Simulation summary

Task: estimate the GGA-PBEsol result for Rb3LuBr4Cl2 (P-1, no. 2).
Answer: m_e* 0.38 m0

Task: estimate the r²SCAN result for Sc2GaN3 (P3m1, no. 156) (remark: without LO-TO splitting).
Answer: highest-frequency Γ mode without LO–TO splitting 685 cm⁻¹

Q: What does r²SCAN give for BaCaCdO3 (Cmcm, no. 63)?
A: The calculated minimum vertical band gap is 2.528 eV.

Q: What does GGA-PBEsol give for Ti2GaGe3 (Amm2)?
A: The Θ_D (elastic) is 476.5 K.

Task: estimate the GW (G0W0 from r2SCAN) result for Mg3ZnGe4O12 (C2, no. 5).
Answer: calculated E_gap 5.11 eV

Q: What does r²SCAN give for Cu3Ge (Pm-3m, no. 221)?
A: The DOS near E_F (about ±0.4 eV) is 0.295 states/eV per atom.

Task: estimate the r²SCAN result for Mg2Zn2S2SeTe (Pm, no. 6).
Answer: m_e* 0.21 m0

Q: What does r²SCAN give for VMoIr6 (Fm-3m, no. 225)?
A: The DOS near E_F (about ±0.4 eV) is 0.718 states/eV per atom, the Hill shear modulus is 230.4 GPa, the VRH-averaged elastic modulus E is 568.6 GPa, the frequency of the highest optical mode at Γ in the computed cell is 218.7 cm⁻¹, the ΔE_mix vs. Pm-3m VIr3 and Pm-3m MoIr3 is -3.656 meV atom⁻¹ and the ν_H is 0.234.